We ran LDA on Mg3Se2Te(010) surface [#9] (film thickness 19.4 Å) (remark: doubtful: it includes the strain energy of another functional's geometry) and found that its surface energy is 0.49 J/m^2.
We ran TASK on a two-dimensional crystal of WFeO4Cl [#129] (1 layer thick) (remark: not the ground state) and found that its conduction band minimum below the vacuum level is 6.18 eV.
When AlB2P2As(100) surface [#5] (film thickness 15.4 Å) is calculated with r2SCAN+SOC, the conduction band minimum below the vacuum level is 4.31 eV.
We ran GGA-PBEsol on MgBa2As2(100) surface [#36] (film thickness 6.8 Å) and found that its surface energy is 0.87 J/m^2.
We ran r²SCAN on a neutral Ag monovacancy (V(Ag)) in Ag2LaSrGe2 [#164] (relative to the pure elements, supercell of 24 atoms) and found that its ΔE_f is 1.06 eV.
When AlGaNAs(100) surface [#31] (film thickness 13.9 Å) is calculated with HSE06 (remark: doubtful: it includes the strain energy of another functional's geometry), the surface energy is 0.44 J/m^2.
We ran HISS on wurtzite GaN [P63mc] and found that its calculated largest E_g near the Fermi energy is 4.047 eV and its calculated gap between the highest occupied and lowest unoccupied levels is 4.047 eV. Measurements on it find a band gap of 3.39 eV (2H, 300 K).
We ran HSE06 on Co2La(11-20) surface [#191] (film thickness 3.9 Å) and found that its calculated electronic band gap is 0.00 eV.
We ran AM05 on a neutral Pt monovacancy (V(Pt)) (site 1 of 3) in Cu3Pt5 [#166] (32-atom supercell, Cu-rich conditions) (remark: doubtful: it includes the strain energy of another functional's geometry) and found that its ΔE_f is 1.68 eV.
When a two-dimensional crystal of Al2Mg2S3Te2 [#164] (thickness of 2 layers) is calculated with HSE06+D3, the conduction band minimum below the vacuum level is 2.73 eV.
We ran GGA-PBEsol on Zn on the Mg site (Zn(Mg)) (site 1 of 2) in AuPt12Mg3 [#123] (on 1 of 6 sublattice sites) and found that its N(E) within ~0.4 eV of E_F is 0.796 states/eV per atom.
When the (100) surface of Ti2Ni2Sn [P42/mnm] (13.5 Å film) is calculated with HISS, the E_vac − E_F is 3.72 eV.
When Ni2Zr5 [#15] is calculated with r²SCAN, the shortest interatomic contact is 2.554 Å.
We ran LDA on Zr2I2BrCl [#1] (remark: doubtful: the gap is so narrow that the bands may be inverted) and found that its reciprocal of the direction-averaged inverse hole effective mass is 0.906 m0.
When a neutral Ru vacancy (6-fold site) in Hf4Ru7Si6 [Im-3m] (34-atom cell, from the pure elements) is calculated with r²SCAN, the ΔE_f is 4.63 eV.
We ran r²SCAN on YCaCuNa2S4 [#111] and found that its E_form is -1.41 eV atom⁻¹.
We ran r2SCAN+SOC on a neutral Nb monovacancy (V(Nb)) (site 1 of 5) in Nb12TaSb3 [#47] (relative to the pure elements, supercell of 32 atoms) (remark: doubtful: it includes the strain energy of another functional's geometry) and found that its ΔE_f is 3.62 eV.
We ran LDA on Ti substituting for In (site 2 of 5) in In5AlP2As4 [P3m1] (20% Ti) (remark: doubtful: the moment doesn't fit the electron count, so bands are partly filled on this k-mesh) and found that its calculated gap between the highest occupied and lowest unoccupied levels is 0.000 eV.
When Al5Co6Ti(010) surface [#65] (film thickness 6.0 Å) is calculated with LDA, the calculated electronic band gap is 0.00 eV.
We ran r²SCAN on Ga4Sc3Ge2(10-10) surface [#189] (film thickness 5.9 Å) and found that its surface energy is 0.95 J/m^2.
We ran HSE06 on AlMg3Sr4(110) surface [#123] (film thickness 14.3 Å) (remark: doubtful: it includes the strain energy of another functional's geometry) and found that its surface energy is 0.52 J/m^2.
When the neutral Li interstitial (Li(i)) in VBaKF6 [#156] (27-atom supercell) is calculated with r²SCAN (remark: doubtful), the calculated largest E_g near the Fermi energy is 4.041 eV.
We ran vdW-DF3-opt1 on VB3 [#12] and found that its N(E) within ~0.4 eV of E_F is 0.185 states/eV per atom.
We ran r²SCAN on Pd2IrCo3Y8 [#6] and found that its E_form is -0.39 eV atom⁻¹.